DFT results

The reaction SiH4(g) + H* → SiH3* + H2(g) (exchange with a surface group; the molecule's Si atom gives one of its own H atoms to the leaving group, and takes the surface's) at a surface Si atom on H-covered Si(111) (1.15 nm² cell) was studied in rev-vdW-DF2//r²SCAN+rVV10 (remark: not checked against measurements), where its adsorption energy before reaction, E(adsorbed) − E(separated) equals -0.14 eV, its energy of reaction between isolated reactants and isolated products equals -0.22 eV, its energy of the adsorbed products relative to the separated reactants, before desorption equals -0.27 eV and its E_des of the gaseous product equals 0.04 eV.

Within RPBE//r²SCAN+rVV10, the etch step (*O)2Si(OH)2 + HF(g) → (*O)SiF(OH)2 + *OH (HF breaking the Si-O back bond, with a neighbouring group of the surface as the proton's relay) on OH-covered SiO2 (0001) surface (α-quartz model) with 9.7 silanediol-type hydroxyls per nm², counted as OH (1.44 nm² cell) (remark: not checked against measurements) is found to have an E_ads of the reactant prior to reaction (more negative = stronger binding) of -0.29 eV, a ΔE from the separated reactants to the product of 0.79 eV and an energy of reaction at the most stable site found, referenced to the separated reactants of 0.07 eV.